DFT results

Formula & Symmetry & Method & Shear modulus G [GPa] & Young's modulus [GPa] \\
\hline
Pt$_{4}$Y$_{3}$Ge$_{6}$ & P2$_{1}$/m & r2SCAN & 41 & 111 \\
CdMgTe$_{2}$ & I$\bar{4}$2d & r²SCAN+rVV10 & 13 & 36 \\
CdCuBaF$_{7}$ & P2$_{1}$/c & r²SCAN+U & 24 & 64 \\
La5Si3O13 & P63/m & r2SCAN & 48 & 128 \\
Pd$_{7}$Se$_{2}$ & P2$_{1}$/c & r2SCAN & 33 & 92 \\
SnZn$_{3}$K$_{2}$P$_{4}$ & Cm & r²SCAN+rVV10 & 32 & 78 \\
Y$_{2}$O$_{4}$ & C2/m & r²SCAN+rVV10 & 45 & 123 \\
Cu2HfGa & Fm-3m & r2SCAN & 45 & 123 \\
GdSbTe3 & R3m & r²SCAN+rVV10 & 20 & 49 \\
SrSbBr & P2$_{1}$/m & r²SCAN+rVV10 & 26 & 65 \\
SiTe & Cmc2$_{1}$ & r²SCAN+rVV10 & 19 & 46 \\
AlAu$_{2}$Zr$_{3}$ & Fd$\bar{3}$m & r2SCAN & 45 & 121 \\
Y$_{4}$Ge$_{2}$N & I4/mmm & r2SCAN & 53 & 132 \\
Mn$_{2}$BaO$_{4}$ & P2$_{1}$/c & r²SCAN+U & 44 & 113 \\
W$_{4}$Nb & R$\bar{3}$m & r2SCAN & 133 & 347 \\
In$_{4}$AgBa & Cmcm & r2SCAN & 22 & 57 \\
A15 AuZr$_{3}$ & - & r²SCAN+rVV10 & 58 & 151 \\
neodymium nickel manganese oxide (Nd4NiMn3O12) & P-1, no. 2 & r²SCAN+U & 77 & 202 \\
Al$_{3}$Ni$_{4}$Mg & R$\bar{3}$m & r2SCAN & 74 & 190 \\
Au$_{2}$Pd$_{2}$Ca$_{7}$ & Imm2 & r2SCAN & 16 & 43 \\
MnGeO$_{3}$ ilmenite & - & r2SCAN & 65 & 174 \\
NiAs-type NiTe & - & r²SCAN+rVV10 & 36 & 98 \\
Mo$_{4}$Gd$_{2}$O$_{15}$ & P2$_{1}$/c & r²SCAN+U & 25 & 64 \\
In2SnS & I-42d & r²SCAN+rVV10 & 17 & 46 \\
Nb$_{2}$TiC$_{2}$ & R$\bar{3}$m & r2SCAN & 141 & 352 \\
MnCuCl$_{3}$ & C2/m & r²SCAN+U+rVV10 & 13 & 35 \\
Ag3VO4 & C2/c & r2SCAN & 13 & 37 \\
Mo$_{4}$Gd$_{4}$O$_{11}$ & Pbam & r2SCAN & 70 & 184 \\
AlNi$_{2}$Si$_{3}$ & P$\bar{4}$m2 & r2SCAN & 87 & 223 \\
LiCu & Fd-3m & r2SCAN & 19 & 51 \\
sarcopside Fe3(PO4)2 & P21/c & r²SCAN+U & 43 & 113 \\
Ga$_{8}$CoLu$_{2}$ & P4/mmm & r2SCAN & 55 & 137 \\